Computed values

- BaBS3 (space group P2_1/c): r2SCAN meta-GGA shear elastic modulus 12 GPa, modulus of elasticity 32 GPa
- Sr3Al3Ge2SbO14 (space group P321): r2SCAN meta-GGA magnetic moment per atom 0.00 μB per atom
- SbTeSe4 (space group P-1): Meep, on r2SCAN+rVV10 with the gap of HSE06 wire-grid extinction ratio (ER) at λ = 193 nm 20.5 dB, transmission of the wire grid at 193 nm 27 %
- SrCaCoN2 (space group C2/m): r2SCAN meta-GGA bulk modulus K 76 GPa
- Ag2ZrTe3 (space group C2/m): r2SCAN+rVV10 magnetic moment per atom 0.00 μB per atom
- GaTi4N3 (space group P6_3/mmc): r2SCAN meta-GGA electrical resistivity of a square nanowire 8 nm wide at 300 K (r2SCAN) 100.7 uOhm cm
- KNdO2 (space group R-3m): a thermal average over PBEsol's bands (fitted to HSE06's) electron conductivity effective mass (HSE06) 0.702 m₀
- Ag6SnWS8 (space group F-43m): r2SCAN meta-GGA crystal density 4.93 g cm⁻³, ΔE vs. competing phases 41 meV per atom, E_coh per atom 3.56 eV atom⁻¹